Computed values

Crystal & Symmetry & System & Functional & Result \\
\hline
Au5Cr & #12 & +2% uniaxial strain along [001], other dimensions held & r2SCAN & net magnetic moment μ 0.00 μ_B/atom \\
TaNb2VO10 & Cm & at 8 GPa & PBEsol & theoretical bandgap energy 1.42 eV \\